Simulation summary

RhTeBr [R3m] by r2SCAN+rVV10 → elastic constant C33 33.66 GPa, elastic constant C44 9.06 GPa, Poisson's ratio (Hill average) 0.283